DFT results

Compound & Symmetry & System & Functional & Computed band gap E$_g$ [eV] & lab value \\
\hline
LiTaO$_3$ & Cmcm & - & HSE06@PBE & 5.57 & LiTaO3 (R3c): band gap = 4.8 eV \\
zinc blende AgCl & - & +3% uniaxial strain along [110], other dimensions held & GW (G₀W₀@PBE) & 2.87 & unstrained AgCl (NaCl-type, Fm-3m): band gap = 3.25 eV (single crystal, indirect, optical absorption) \\
PbZrCl$_6$ & Pmma & - & DFT-HSE06 & 0.00 & - \\
Pt$_6$AgZn & P4/mmm & - & DFT-PBEsol & 0.00 & - \\